Computed values

1. gaseous GaMe(O2CH)⁻, singlet, anion of: (formato)(methyl)gallium: ωB97X-D3(BJ) ZPE correction 1.550 eV
2. gaseous Au(NH3)⁻, singlet, in loosely held pieces, anion of: amminegold: ωB97X-D3(BJ) ZPE correction 0.965 eV, lowest harmonic vibrational wavenumber 93 1/cm, highest harmonic vibrational frequency 3594 1/cm
3. gaseous Mo(OH)3, name: trihydroxomolybdenum: ωB97X-D3(BJ) ZPE correction 1.079 eV, lowest harmonic vibrational wavenumber 149 1/cm, highest harmonic vibrational frequency 3870 1/cm
4. gaseous Sc(MeCp)3⁻, doublet, anion of: tris(methylcyclopentadienyl)scandium: ωB97X-D3(BJ) ZPE correction 9.105 eV
5. gaseous SnH2(PMe3)⁺, doublet, cation of: dihydrido(trimethylphosphine)tin: ωB97X-D3(BJ) ZPE correction 3.490 eV
6. gaseous Mo(CO)4(SMe2)⁻, doublet, anion of: tetracarbonyl(dimethyl sulfide)molybdenum: ωB97X-D3(BJ) ZPE correction 3.006 eV
7. gaseous GaCl3(OH2)⁻, doublet, in loosely held pieces, anion of: aquatrichlorogallium: ωB97X-D3(BJ) ZPE correction 0.745 eV, lowest harmonic vibrational wavenumber 18 1/cm, highest harmonic vibrational frequency 3840 1/cm
8. gaseous SiClBr⁺, doublet, cation of: bromochlorosilylene: ωB97X-D3(BJ) ZPE correction 0.081 eV